| Formula | Symmetry | Theory | Volume [Å³/atom] |
|---|---|---|---|
| Sn2NbTi3N2 | P3m1 | DFT (r2SCAN) | 15 |
| Ca8Ir2Ag | Cm | DFT (r2SCAN) | 30 |
| Y4CP | C2/c | r²SCAN+rVV10 | 25 |
| BiCo2Sc6 | Immm | DFT (r2SCAN) | 21 |
| Bi3Te4 | C2/m | r²SCAN+rVV10 | 37 |
| AlMo2V2 | C2/m | DFT (r2SCAN) | 15 |
| PuSc3Rb4Te8 | R-3m | r²SCAN+rVV10 | 35 |
| Cu2RhSr2 | Immm | DFT (r2SCAN) | 22 |
| RuCoMn2 | P4/mmm | DFT (r2SCAN) | 13 |
| Ag2Pd5Y | I4/mmm | DFT (r2SCAN) | 17 |
| LaGa2Sb | P4/mmm | DFT (r2SCAN) | 24 |
| Fe7Sc3B2 | R-3m | DFT (r2SCAN) | 13 |
| Sn4PtPd5 | Immm | DFT (r2SCAN) | 18 |
| VRbCs2Br6 | Fm-3m | r²SCAN+U+rVV10 | 37 |
| W2CrYO8 | P2/c | r²SCAN+U | 12 |
| KCrCO7P | P2_1 | r²SCAN+U | 13 |
| PuAl2Br8 | C2/c | r²SCAN+rVV10 | 33 |
| C13H13F3O2 | P-1 | r²SCAN+rVV10 | 9 |
| UCrI6 | C2/m | r²SCAN+U+rVV10 | 41 |
| LaMgPt | P21/m | DFT (r2SCAN) | 23 |
| Cu6IO8Br | Fm-3m | DFT (r2SCAN) | 12 |
| Na3Sc2RhO6 | C2/m | DFT (r2SCAN) | 11 |
| Al3V4Hf2C3 | C2/c | DFT (r2SCAN) | 13 |
| RhScY | P-62m | DFT (r2SCAN) | 22 |